With DFT-r2SCAN, we obtain for IrHfLaSrO<sub>6</sub> [Pc, #7] a formation energy from the elements of -2.92 eV atom⁻¹.
With DFT-r2SCAN, we obtain for La3N4H3 [Fm-3m] a formation energy from the elements of -1.01 eV atom⁻¹.
With DFT-r2SCAN, we obtain for Al<sub>9</sub>TaTi<sub>2</sub> [I4/mmm, #139] a formation energy from the elements of -0.42 eV atom⁻¹.
Calculations on Ti<sub>2</sub>CBi [R-3m, #166] with DFT-r2SCAN yield a formation energy from the elements of -0.59 eV atom⁻¹.